Simulation summary

[DFT (r2SCAN)] O3 Sc1 Zr3 (Pm3̄m, cubic): formation energy = -2.47 eV per atom
[r2SCAN+U] Mg1 Ni1 O4 Si1 (Pnma, orthorhombic): formation energy = -2.62 eV per atom
[DFT (r2SCAN)] O6 Os1 Tl2 (P4₂/mnm, tetragonal): formation energy = -0.88 eV per atom
[r2SCAN+rVV10] In2 Se2 Te1 (C2, monoclinic): formation energy = -0.55 eV per atom
[DFT (r2SCAN)] Ba1 Ca1 H4 (Pnma, orthorhombic): formation energy = -0.58 eV per atom
[r2SCAN+rVV10] Cs1 Cu2 Nb1 S2 Se2 (Ama2, orthorhombic): formation energy = -0.96 eV per atom
[r2SCAN+rVV10] Bi3 O1 Sr6 (Cmc2₁, orthorhombic): formation energy = -1.36 eV per atom
[PBE0] Cu1 Li1 O2 (Pnma, orthorhombic): formation energy = -1.07 eV per atom
[DFT (r2SCAN)] Ag2 F3 Nb3 O7 (P2₁, monoclinic): formation energy = -2.46 eV per atom
[DFT (r2SCAN)] Nb6AlBi (P4/mmm): formation energy = -0.08 eV per atom
[r2SCAN+rVV10] Ba1 Cs1 In2 Ru8 Sn5 Ta3 (Pmm2, orthorhombic): formation energy = -0.34 eV per atom
[DFT (PBEsol)] O3 Ru1 Ti1 (R3̄, rhombohedral): formation energy = -1.93 eV per atom
[DFT (r2SCAN)] Sc3Nb2InB8Sb (P3m1): formation energy = -0.80 eV per atom
[DFT (r2SCAN)] Ge2 N4 Ti1 (P2₁/m, monoclinic): formation energy = -0.59 eV per atom
[DFT (PBEsol)] Ge1 Rh3 Sb3 Ti2 (P3m1, trigonal): formation energy = -0.63 eV per atom
[r2SCAN+rVV10] Ag2 S2 Se1 Sn1 (Cmc2₁, orthorhombic): formation energy = -0.28 eV per atom